compound, symmetry, case, functional, remark, result
CuGe2As3(010) slab, Imm2, 17.7 Å thick, DFT (LDA), -, density of electronic states g(E) within roughly 0.2 eV on either side of the Fermi level 0.188 states/eV per atom
Al5Rh4Ru, P4/mmm, -, DFT (r2SCAN), -, density of electronic states g(E) within roughly 0.2 eV on either side of the Fermi level 0.216 states/eV per atom
CaFe2SiP, -, "(100) film, about 8 Å thick, with Y for the outermost Ca", hybrid DFT (HSE06), "doubtful: the cells may differ in a second way, such as a distortion that only some of them made, so their differences needn't come from the stated change", density of electronic states g(E) within roughly 0.2 eV on either side of the Fermi level 0.189 states/eV per atom; near-EF spin polarization 39.16 %; maximum local spin moment 2.627 Bohr magnetons
MoW4Ta3(110) slab, P4/mmm, 4.5 Å thick, DFT (r2SCAN), -, density of electronic states g(E) within roughly 0.2 eV on either side of the Fermi level 1.343 states/eV per atom
Zr2HfC3(10-10) slab, P-3m1, 11.4 Å thick, WC, -, density of electronic states g(E) within roughly 0.2 eV on either side of the Fermi level 0.424 states/eV per atom
CuCo2Ti3(110) slab, P4/mmm, 4.2 Å thick, DFT (LDA), -, density of electronic states g(E) within roughly 0.2 eV on either side of the Fermi level 1.067 states/eV per atom; maximum local spin moment 0.000 Bohr magnetons
Zn5Cu4Pd, -, "slab model of the (110) surface, around 8 angstroms thick, outermost zinc swapped out for aluminum", SG4, doubtful, density of electronic states g(E) within roughly 0.2 eV on either side of the Fermi level 0.282 states/eV per atom
GaNi5Se2, I4/mmm, -, r²SCAN+rVV10, -, density of electronic states g(E) within roughly 0.2 eV on either side of the Fermi level 0.508 states/eV per atom